Calculated properties

Compound  Space group  System  Functional  Remark  Result
LaMn<sub>2</sub>GeSi  I4mm  biaxially strained by +1% in the (001) plane  PET-OMat-S (machine-learned potential)  -  volume per atom 18 A^3/atom
UAuAs<sub>2</sub>  P4/nmm  -  PET-OMat-S (machine-learned potential)  -  volume per atom 20 A^3/atom
MgFePdPt  Pmma  Pmma atomic arrangement with 75% mixed pairs  TM  -  calculated band gap E<sub>g</sub> 0.0 eV
WPtGe  Pnma  -  r²SCAN  doubtful: the cell's symmetry or starting geometry may have kept it from a lower structure  B<sub>0</sub> 243 GPa